r2SCAN on HSE06 geometries predicts that an arsenic monovacancy in zinc-blende GaAs [F-43m, cubic] (charge +2, spin 1/2, about C3v symmetry, nucleus: As with 4 Ga at 2.41 to 2.48 Å, 2.41 Å from the atom with the most spin, mean of 3 alike) (remark: this charge is never the stable one) has a CQ(⁷⁵As) of 36.8 MHz and a site spin magnetisation (Voronoi-cell integration) of 0.017 electrons.